{"formula": "Cr3NSn", "sg": "Pm-3m, cubic", "xc": "r2SCAN", "density of states within about 0.4 eV of the Fermi level [states/eV per atom]": 0.546, "largest spin moment on one atom [μB]": 2.861}
{"formula": "NaCl-type AlP", "xc": "LDA", "density of states within about 0.2 eV of the Fermi level [states/eV per atom]": 0.342, "mean Fermi velocity [10⁵ m/s]": 6.644}
{"formula": "C2SnZnZr4", "sg": "P-6m2, hexagonal", "xc": "PBEsol", "density of states within about 0.2 eV of the Fermi level [states/eV per atom]": 0.582}
{"formula": "Rh4Y3Zr", "sg": "P4/mmm, tetragonal", "xc": "PET-OMAD-S (machine-learned potential)", "lowest optical phonon at the zone centre (negative if imaginary) [cm⁻¹]": 49.12}
{"formula": "C2SiSnTi4", "sg": "P-6m2, hexagonal", "xc": "PET-OMat-S (machine-learned potential)", "remark": "without LO-TO splitting", "highest zone-center phonon frequency [cm⁻¹]": 613}
{"formula": "ε-CW2", "case": "-0.8% uniaxial strain along [0001]", "xc": "PET-OMat-S (machine-learned potential)", "energy relative to the unstrained cell [meV/atom]": 0.695, "uniaxial stress, positive in tension [GPa]": -2.258}
{"formula": "AlCu2Sr2", "sg": "R-3m, rhombohedral", "case": "-1.2% biaxial strain in the (0001) plane", "xc": "PET-OMat-S (machine-learned potential)", "energy relative to the unstrained cell [meV/atom]": 3.426, "mean in-plane stress, positive in tension [GPa]": -1.532}
{"formula": "TaVMo", "sg": "Imma", "case": "+3.6% shear strain between [010] and [001]", "xc": "TM", "density of states within about 0.2 eV of the Fermi level [states/eV per atom]": 0.470}